Calculated properties

| compound | space group | case | theory | remark | result |
|---|---|---|---|---|---|
| D022 WNi3 | - | (1 0 0) slab, 8.9 Å thick film | optB86b-vdW | - | density of states within about 0.2 eV of the Fermi level 0.855 states/eV per atom |
| CaSi3 | I4/mmm, no. 139 | Al replacing Si (Al_Si) (site 2 of 2), 1 out of 48 | GAM | doubtful: it includes the strain energy of another functional's geometry | substitution energy 0.50 eV |
| Cu4Zn2Si2Te7Se | P1, no. 1 | - | HSE06 | - | density 5.600 g/cm³; mean distance to the nearest neighbour 2.518 Å; lattice constant a 7.258 Å; lattice constant b 7.259 Å; lattice constant c 8.411 Å; mean distance from Te to its 4 nearest neighbours 2.585 Å |
| BaSrZnSeO6 | F-43m, no. 216 | - | RPA@r2SCAN | doubtful: the cell and its end members may not have kept one structure | energy of mixing from Ba2ZnSeO6 and Sr2ZnSeO6 in the Fm-3m structure 9.346 meV/atom |